formula, system, method, remark, 1σ spread of the Ga 2p core-level binding-energy shift over 18 sites where that atom is Ga [eV]
am-InGaZnO4, metal with a share of the trapped electrons at interstitial H (charge -1; with two electrons trapped on metals), r²SCAN ΔSCF, not checked against measurements; a learned potential made the glass; some sites may ionize in a larger cell; some sites include a lasting rearrangement of the glass; most sites are probably less stable than at charge +1, 0.24